Calculated properties

r2SCAN gives a Cd-on-Mg substitution in BeMgSi₂P₄ (space group I-4) (1 in every 4 substituted) a unit-cell parameter a of 5.370 angstrom, a lattice constant c of 10.41 angstrom, a mean distance between the dopant and its 4 nearest neighbours of 2.497 angstrom and a change in average atomic volume of 0.218 %.
PBEsol gives a Cl-on-Se substitution (site 1 of 3) in Cu₂MgSiSe₄ (space group Pmn2₁) (1 in every 16 substituted) a net magnetic moment of the simulation cell (spin only) of 1 Bohr magnetons and a max. atomic spin moment ms of 0.237 Bohr magnetons.
r2SCAN gives a Ca-on-Mg substitution (site 1 of 5) in In₃PdMg₁₂ (space group P4/mmm) (8.33% Ca doping) a DOS within ~0.4 eV of EF of 0.399 states/eV per atom.
r2SCAN+rVV10 gives a (001)-oriented CrLa₂O₆ surface (space group C2/c) (8.0 Å slab) an ionization potential of 5.17 eV.
PBEsol predicts that a neutral vacancy on the Ga sublattice in GaAuPt₆ (space group P4/mmm) (pure-element reservoirs, 32-atom supercell) has an E_f of 2.59 eV.
rVV10 predicts that a 2D sheet of Au₂MgF₈ (space group C2/m) (2-layer slab) has a CBM depth below vacuum of 6.60 eV.
optB86b-vdW predicts that a Cl-on-O substitution (1-fold site) in SeO₂ (space group P2₁2₁2₁) (1 in every 16 substituted) has a net magnetic moment of the simulation cell (spin only) of 1 Bohr magnetons and a max. atomic spin moment ms of 0.370 Bohr magnetons.
HSE06 predicts that the (0001) surface of Fe6Ga (space group R-3m) (17.1 Å film) has a net magnetization of 2.42 Bohr magnetons per atom.